At the r2SCAN meta-GGA level, Na2SO4-V shows a magnetic moment per atom of 0.00 μ_B/atom.
At the r2SCAN meta-GGA level, Cs2ZnTi2O6 [C2221] shows a magnetic moment per atom of 0.00 μ_B/atom.
According to DFT (PBE), cubic NpAuPb [F-43m] has a magnetic moment per atom of 0.00 μ_B/atom.
At the r2SCAN meta-GGA level, hexagonal TbAl2 [P6/mmm] (remark: 4f moments left out) shows a magnetic moment per atom of 0.00 μ_B/atom. When TbAl2 (Fd-3m) is measured, the saturation moment per atom is 2.87 μB.
At the HSE06+D3 level, BeSiAsI [P-3m1] shows a magnetic moment per atom of 0.00 μ_B/atom.
At the r2SCAN+D4 level, cubic ordered ZnTe0.75Se0.25 [P-43m] shows a magnetic moment per atom of 0.00 μ_B/atom.
At the r2SCAN meta-GGA level, monoclinic SrPdP [P21/c] shows a magnetic moment per atom of 0.00 μ_B/atom.
According to r2SCAN+rVV10, orthorhombic Li4TiS4 [I222] has a magnetic moment per atom of 0.00 μ_B/atom.
According to r2SCAN meta-GGA, tetragonal ThGeTe [P4/nmm] has a magnetic moment per atom of 0.00 μ_B/atom.
At the r2SCAN meta-GGA level, Na3LaH2O2 [R-3m] shows a magnetic moment per atom of 0.00 μ_B/atom.
At the r2SCAN meta-GGA level, hexagonal Na2S [P63/mmc] shows a magnetic moment per atom of 0.00 μ_B/atom.
At the DFT (PBE) level, tetragonal ScNi4Al8 [I4/mmm] shows a magnetic moment per atom of 0.00 μ_B/atom.
According to HSE06 hybrid DFT, 15R-ZnS has a magnetic moment per atom of 0.00 μ_B/atom.
According to r2SCAN meta-GGA, Ca3Mg4Si4 [Immm] has a magnetic moment per atom of 0.00 μ_B/atom.
At the r2SCAN meta-GGA level, cubic CsNaMg2H6 [Fm-3m] shows a magnetic moment per atom of 0.00 μ_B/atom.
According to r2SCAN meta-GGA, orthorhombic NpO3 [Pnma] has a magnetic moment per atom of 0.00 μ_B/atom.